DFT results

r²SCAN run on IGZO [P2/m], pair made of a substitutional aluminum impurity at the gallium site and a zinc vacancy, Ga and Zn ordered in rows, charge -2, atom: Al with 5 O at 1.76 to 2.10 Å, part of the defect finished: ground-state Bader charge of Al = 2.50 e